DFT results

amorphous In-Ga-Zn-O (In:Ga:Zn = 4:1:1), O atom (bonded to 2 In and 1 Ga; 3.69 Å from the defect) at interstitial H (charge +1; as a hydroxyl; nearest metals Zn at 2.4 Å, In at 2.5 Å, In at 2.6 Å, In at 2.7 Å and In at 2.7 Å)
functional: HSE06 on r2SCAN geometries
remark: such values missed their lab check; a learned potential made the glass
quadrupole coupling C_Q of ¹⁷O: 5.23 MHz

MoNF₂* → MoNF* + F* on the Mo/N-terminated β-Mo₂N(001) surface
functional: harmonic transition-state theory on r2SCAN+rVV10//rev-vdW-DF2
remark: the same calculation in rev-vdW-DF2 missed its lab check on barriers
log10 of the forward rate constant in s⁻¹ (200 °C): 6.8
log10 of the forward rate constant in s⁻¹ (300 °C): 8.0
log10 of the forward rate constant in s⁻¹ (400 °C): 8.8
log10 of the backward rate constant in s⁻¹ (300 °C, per site at unit coverages): 7.3

gas-phase reaction Zn(acac)2(NHMe2) → Zn(acac)2 + HNMe2, acac: acetylacetonato
functional: a collision-limit estimate on ωB97M-V//PBE0-D3(BJ)
remark: not checked against measurements
log10 of an upper bound on the high-pressure rate constant in s⁻¹ (200 °C): 11.8
log10 of an upper bound on the high-pressure rate constant in s⁻¹ (300 °C): 12.8

bare W(110), reaction MoOF4 → MoF4* + O* at a full inhibitor layer of aniline (bound by aniline → C6H6N* + ½ H2; 2.0 per nm²), less one molecule per cell,, 1.48 nm² cell, gas at 10 Pa
functional: transition-state theory on r2SCAN+rVV10
remark: not checked against measurements; with estimated vibrations
log10 of the net rate per site in s⁻¹, ignoring competing reactions (250 °C): 4.2
log10 of the net rate per site in s⁻¹, ignoring competing reactions (400 °C): 4.1
log10 of the net rate per site in s⁻¹, ignoring competing reactions (550 °C): 3.9

neutral O atom interacting with a neutral S atom in vacuum, lowest-lying state found, central collision (b = 0), energy in the centre-of-mass frame
functional: scalar-relativistic CCSD(T)
remark: not checked against measurements
distance of closest approach (at 1 eV): 1.148 Å
distance of closest approach (at 3 eV): 1.116 Å
distance of closest approach (at 10 eV): 1.035 Å
distance of closest approach (at 30 eV): 0.913 Å
distance of closest approach (at 100 eV): 0.736 Å
distance of closest approach (at 300 eV): 0.529 Å

gas-phase dissociation HfMe2⁺ → HfMe + CH3⁺
functional: ωB97M-V//ωB97X-D3(BJ)
remark: not checked against measurements
dissociation energy at 0 K: 6.32 eV

C₆H₅N₃ binding to [Ru(H₂O)₆]³⁺ in water (giving [Ru(C₆H₅N₃)(H₂O)₅]³⁺ + H₂O), ligand, in any protonation state: benzotriazole
functional: PBE0-D3(BJ)/SMD//B3LYP-D4 with no outer waters
remark: the same calculation in ωB97M-V/SMD missed its lab check; the method's mean absolute error on like measurements is 8.8 log units
log10 of the binding constant at 25 °C: 8.3

substrate-free ZrO₂ film 6 cation layers thick, cut parallel to the (010) plane of the monoclinic P21/c crystal, 1 × (2 N replacing 3 O) per surface in a 27 Å² cell
functional: r2SCAN on r2SCAN+rVV10 geometries
remark: not checked against measurements
surface energy (mean of both faces, relative to the crystal and free NH3 and H2O at 0 K): 5.0 J/m2
energy relative to the bulk monoclinic (P21/c) phase and free NH3 and H2O at 0 K: 1392.4 meV per cation
energy change from the bare film (per 3 O replaced by 2 N, taking up NH3 and giving off H2O, negative if favorable): 6.033 eV
magnitude of the difference between its faces' vacuum levels: 0.00 eV

reaction MoO₃(g) → MoO₂(g) + O(g)
functional: CCSD(T)//ωB97X-D3(BJ)
remark: not checked against measurements; some of this molecule's thresholds have a large triples correction
bond dissociation energy at 0 K: 5.98 eV

e + WFCl₅ → F + WCl₅+ + 2e (dissociative ionization, gas phase)
functional: ωB97M-V//ωB97X-D3(BJ)
remark: not checked against measurements
thermochemical threshold energy at 0 K: 12.40 eV

gaseous Rh(OH)3, name: trihydroxorhodium
functional: B2GP-PLYP-D3(BJ)//ωB97X-D3(BJ)
remark: not checked against measurements
vertical ionization energy: 9.19 eV
adiabatic ionization energy: 9.01 eV
vertical electron affinity: 0.75 eV
adiabatic electron affinity: 1.90 eV
anion vertical detachment energy: 2.86 eV

CuAl₂(001) (θ phase, Al termination) with Mg on one top-plane Al site
functional: rev-vdW-DF2
remark: this method missed its lab check on pure metals; run without spin, though it may be magnetic
substitution energy (Mg taken from solid Mg, Al returned to solid Al): -0.26 eV
segregation energy (from the like site 4.7 Å deep, negative if this site is favored): -0.30 eV